DFT results

SiC [P6_3mc], 6H, uniaxial tensile stress along [0001]; r2SCAN; lowest vibrational frequency of a small supercell strained 12.5% in tension (rigid translations removed, imaginary shown as negative): 4.02 THz